First-principles data

When an isolated In atom on bare Si(100) with tilted surface dimers in p(2×2) order is calculated with r²SCAN+rVV10 (remark: may depend on the cell and k-mesh), the distance to the nearest Si atom (at the easiest hop's saddle) is 2.90 Å, the height above the clean surface's outermost atom (at the easiest hop's saddle) is 0.86 Å, the Bader charge (at the easiest hop's saddle) is 0.53 e and the magnitude of its Hirshfeld spin moment (at the easiest hop's saddle) is 0.00 μB.